A neutral Al self-interstitial in BaAl2S4 (barium thioaluminate) [P4/nbm] (28-atom cell) was studied in PBEsol, where its net spin magnetization integrated over the cell equals 1 Bohr magnetons. The (11-20) surface of YAgSe2 [P-3m1] (16.1 Å film) was studied in r2SCAN+SOC (remark: doubtful: it includes the strain energy of another functional's geometry), where its surface formation energy equals 0.67 J m⁻². A neutral Ba-on-Ti antisite defect in Ba2O6TiZr [Fm-3m] (40-atom cell, from the pure elements) was studied in r2SCAN+SOC (remark: doubtful: it includes the strain energy of another functional's geometry), where its energy of formation equals 10.54 eV. Within r2SCAN+rVV10+SOC, Al2CuPtRu2(110) surface [P4/mmm] (8.5 Å film) is found to have a D(E) averaged from about 0.2 eV below to about 0.2 eV above EF of 0.879 states/eV per atom. Ca substituting for Ag in Ag2CdSiS2Se2 [C2] (1 in 8) was studied in HSE06, where its theoretical widest band gap in the vicinity of the Fermi level equals 1.537 eV and its theoretical occupied-unoccupied gap equals 0.000 eV. Within LDA, the (001) surface of YNiGe2 [Cmcm] (8.3 Å film) (remark: doubtful: it includes the strain energy of another functional's geometry) is found to have a surface formation energy of 1.36 J m⁻². Within PBEsol, Ga2LaNiRh(100) surface [P4/nmm] (8.5 Å film) is found to have a surface formation energy of 1.47 J m⁻². A slab model of the (100) surface of Pd3Pt2Zn2 (about 13 Å thick (on the ordered crystal's own axes), with Cu for the outermost Pd) was studied in PBEsol, where its work function Φ equals 4.76 eV. A neutral Sc vacancy in ScZn2 [P6/mmm] (36-atom cell) was studied in LDA, where its D(E) averaged from about 0.4 eV below to about 0.4 eV above EF equals 0.662 states/eV per atom. Mn2Fe4Pt3Ni3 [P4mm] was studied in PBEsol, where its bulk modulus K equals 205 GPa. Within r2SCAN, a Na dopant on a Ca site (site 3 of 3) in wollastonite-type calcium metagermanate (1 in 6) is found to have a theoretical widest band gap in the vicinity of the Fermi level of 3.953 eV and a theoretical occupied-unoccupied gap of 0.200 eV. Within HSE06, AuO2Sr [R-3m] is found to have a mean atomic volume of 20.0 Å³/atom. Within r2SCAN, Te4W3 [R-3] is found to have a theoretical band-gap energy of 0.00 eV. As substituting for Se in CdHg2S2Se [Cmc21] (1 in 6) was studied in HSE06 (remark: doubtful: it includes the strain energy of another functional's geometry), where its substitution energy E_sub equals 2.23 eV. Within r2SCAN, La2Ir4CuAs3 [P-4m2] is found to have a D(E) averaged from about 0.4 eV below to about 0.4 eV above EF of 0.399 states/eV per atom. A W dopant on a Mo site in A15 GeMo3 (4.17% W) was studied in HSE06, where its D(E) averaged from about 0.4 eV below to about 0.4 eV above EF equals 0.398 states/eV per atom.